Simulation summary

When (001)-oriented polar orthorhombic Hf₀.₅Zr₀.₅O₂ (space group Pca2_1) between short-circuited (110)-oriented nickel electrodes (8 cation layers thick, ordered alloy, fcc Ni strained to match the film, abrupt interfaces, single domain, polarization relative to cubic fluorite) is calculated with PBEsol with a finer k-mesh on r2SCAN+rVV10 geometries (remark: the same calculation in r2SCAN+rVV10 missed its lab check; includes any change in the interface's bonding), the Φ_n(P away from electrode) − Φ_n(P toward electrode) is -0.52 eV.
We ran HISS + transition-state theory with a kT/h prefactor on a Si₂Ge≡Ge• centre near the SiO₂/relaxed Si₀.₅Ge₀.₅(001) interface (0.5 Å into the Si0.5Ge0.5 from interface 2, total charge 0, reaction: Ge• + H2 → Ge-H + H) (remark: one path at one site in one model; the released atom ends up bonded, not free; the same calculation in HSE06 missed its lab check) and found that its log10 of the reverse-reaction rate per second with zero-point vibrational energy correction, 125 °C is -1.7 and its log10 of the reverse-reaction rate per second with zero-point vibrational energy correction, 400 °C is 4.5.
We ran PBEsol on tetragonal P42/nmc Hf₀.₅Zr₀.₅O₂ (coherent with the (001) plane of the polar phase at -1% biaxial strain, in its own most stable orientation, one SQS supercell (Hf₁₆Zr₁₆O₆₄)) (remark: the same calculation in r2SCAN+rVV10 missed its lab check) and found that its mean static dielectric constant at fixed strain is 54.8, its clamped out-of-plane static dielectric constant with the c axis lying in the film plane is 78.0, its minimum principal value of the static relative permittivity tensor at fixed strain is 18.7, its ε_2^S (static, ε_1^S ≤ ε_2^S ≤ ε_3^S, principal values) is 67.6 and its largest principal low-frequency dielectric constant, clamped (fixed strain) is 78.0.
When the reaction HexSH → C6H13S* + H* (by S-H scission, with the H going to the surface's N; HexSH = hexanethiol) on TiN (100), bare (slab cell with a surface area of 1.16 nm²) is calculated with RPBE//r2SCAN+rVV10 (remark: r2SCAN+rVV10 missed its lab check on barriers; crowded by its periodic images), the E_TS − E_IS, with the adsorbed state as initial state (IS) is 0.31 eV.
We ran B2GP-PLYP-D3(BJ)//ωB97X-D3(BJ) on the OH⁻ + TaCl₃ fragmentation channel in DEA to gaseous TaCl₃(OH) (remark: not checked against measurements; a ground state's spin is unsure) and found that its thermochemical threshold at 0 K is 3.18 eV.
We ran optB88-vdW//rev-vdW-DF2 on the surface reaction CH₃CH(CH₃)N_ads → CH₃C(CH₃)N_ads + H_ads on single-crystal Ni(111) (remark: not checked against measurements) and found that its reaction energy with each species adsorbed separately is -0.01 eV.
When an F atom (bonded to B; accepting 2 H bonds from N; one of 3 alike) of intact adsorbed BF3 on AlN(0001), with NH2 on three in four of the top Al atoms and NH3 on the rest (coverage 1.00 per nm²) is calculated with PBEsol ΔSCF on r2SCAN+rVV10 geometries (remark: not checked against measurements; the slab has an unscreened polarization field), the F 1s binding energy shift relative to F bonded to B in gas-phase BF₃ is -4.92 eV.
We ran LDA on rescaled PBEsol geometries on the (430) surface of NiAl in Pm-3m (unreconstructed, vicinal to (110), lowest-energy edge termination in PBEsol at midway chemical potentials, whose least coordinated atom is Al with 8 neighbours, with 0.5 more Al atoms per period than the crystal and its terraces would have) (remark: not checked against measurements) and found that its γ_surf (chemical potentials midway between the pure elements' limits) is 1.98 J m-2.
We ran ωB97M-V//ωB97X-D3(BJ) on gaseous InF (name: indium monofluoride) (remark: not checked against measurements) and found that its IE_v is 10.06 eV, its adiabatic ionisation energy is 10.00 eV, its vertical first electron affinity is 0.14 eV, its adiabatic electron affinity (AEA) is 0.19 eV and its vertical electron detachment energy of the anion is 0.22 eV.
When the initial complex formed between W(CO)₅ and H₂O in the gas phase before the oxidative-addition step that yields WH(OH)(CO)₅ (2S+1 = 1) is calculated with ωB97M-V//ωB97X-D3(BJ) (remark: not checked against measurements), the enthalpy relative to the separated reactants at 298 K is -85.3 kJ mol⁻¹.
When MgAlSi in Pnma, #62 is calculated with RPBE (remark: not checked against measurements), the product of bulk resistivity and electron mean free path for current along a, with constant mean free path is 32.1 ×10⁻¹⁶ Ω m², the ρ₀λ product along b (constant mean free path approximation) is 9.86 ×10⁻¹⁶ Ω m², the product of bulk resistivity and electron mean free path for current along c, with constant mean free path is 12.6 ×10⁻¹⁶ Ω m² and the (ρ₀λ)_avg, average over transport directions, constant mean free path is 14.2 ×10⁻¹⁶ Ω m².
We ran r2SCAN+rVV10 on the reaction O-H* + Hf(NMe2)4 → O-Hf(NMe2)3* + HNMe2 (Hf(NMe2)4 = tetrakis(dimethylamido)hafnium) at a full inhibitor layer of hexamethyldisilazane (bound by SiMe3(NHSiMe3) + H* → SiC3H9* + SiC3H11N; 2.5 per nm²) on amorphous HfO2 with 6.7 OH per nm² (1.19 nm² cell) (remark: not checked against measurements; one patch of a glass that a learned potential made; the top may be a constrained point on the way into the layer) and found that its E_TS relative to the separated reactants is 0.73 eV, its E_TS − E_IS, with the adsorbed state as initial state (IS) is 1.54 eV and its shift of the transition-state energy by the inhibitor, inhibited less uninhibited surface, each at its best site is 2.79 eV.